Calculated properties

[r2SCAN] TiVAl6 intermetallic (P4/mmm, #123): incompressibility = 123 GPa
[r2SCAN+rVV10] CrWI6 (chromium tungsten iodide) (R3, #146): CBM effective mass = 2.86 m₀
[r2SCAN+rVV10] CsScBr3 (cesium scandium bromide) (P63/mmc, #194): largest site-resolved magnetic moment = 0.35 Bohr magnetons, saturation magnetic polarisation J_s = 0.00 T, absolute spin polarisation at the Fermi level = 0.0 %, energy of the lowest non-ferromagnetic order relative to the ferromagnetic state = -5.9 meV per magnetic atom
[r2SCAN] Zr3H2 (Immm): density ρ = 5.99 g cm⁻³, density of states at the Fermi energy = 0.803 per eV per atom
[r2SCAN] CuAl2O4 (copper aluminum oxide) (Fd-3m, #227) (remark: the magnetic order is undecided): magnetization M = 0.00 μ_B/atom
[r2SCAN] B2CuLiSe4 (I-4, #82): cell volume per atom = 17.2 Å³ per atom
[PBE] CsSbF6 (P63mc): magnetization M = 0.00 μ_B/atom
[spin-polarised G0W0@r2SCAN] LiMn2FeF8 (lithium manganese iron fluoride) (P-1, #2), start: r²SCAN: energy separation from the CBM up to the lowest empty d state in one-shot GW on r2SCAN = 0.00 eV